Computed values

compound, system, method, remark, FE switching barrier height [meV per 4-atom cell]
"monolayer SnSiSeTe in the SnS structure (Si, Te above, Sn, Se below)", uniform polarization reversal at fixed lattice, r2SCAN+rVV10, "not checked against measurements; the gap closes away from the polar form, so it's sensitive to the k-mesh", 128.49